DFT results

Compound, Symmetry, System, Functional, Remark, "Fluorine adsorption energy ΔE_ads per adatom (referenced to ½ F2, negative if favorable, without zero-point correction) [eV]"
copper, Fm-3m, "free-standing 1.24 nm thick (111) film, 6 atomic planes, ordered array of 9 F adatoms per nm² on the upper surface", r2SCAN, not checked against measurements, -2.96
scandium trialuminide, Pm-3m, "free-standing 0.71 nm thick (111) film, 3 atomic planes, ordered array of 3.5 F adatoms per nm² on the upper surface", PBEsol on rescaled r²SCAN geometries, not checked against measurements, -4.47
cobalt disilicide, Fm-3m, "free-standing 1.13 nm thick (110) film, 6 atomic planes, ordered array of 5 F adatoms per nm² on the upper surface", r2SCAN, not checked against measurements, -3.87
tungsten silicide, I4/mmm, "free-standing 0.68 nm thick (110) film, 3 atomic planes, ordered array of 5.6 F adatoms per nm² on the upper surface", PBEsol on rescaled r²SCAN geometries, not checked against measurements, -3.63
nickel disilicide, Fm-3m, "free-standing 1.24 nm thick (111) film, 12 atomic layers thick, terminated on each side by Si 0.78 Å above the next Ni plane before relaxation, ordered top-side F adsorption at 8×10¹⁴ atoms/cm²", RPBE on rescaled r²SCAN geometries, not checked against measurements, -3.81
MoP, P-6m2, "free-standing 1.12 nm thick (10-10) film, 8 atomic layers, unlike faces with the top one P-terminated, with 9.7 F atoms/nm² adsorbed in an ordered layer on the top face", PBEsol on rescaled r²SCAN geometries, not checked against measurements, -3.27
ruthenium metal, P6_3/mmc, "free-standing 0.64 nm thick (0001) film, 3 atomic planes, ordered array of 7.9 F adatoms per nm² on the upper surface", RPBE on rescaled r²SCAN geometries, not checked against measurements, -2.65
niobium monoarsenide, I4_1md, "free-standing 0.59 nm thick (001) film, asymmetric slab of 4 atomic layers, ordered F adlayer (8.3 atoms/nm²) on the Nb-terminated top surface", RPBE on rescaled r²SCAN geometries, not checked against measurements, -4.26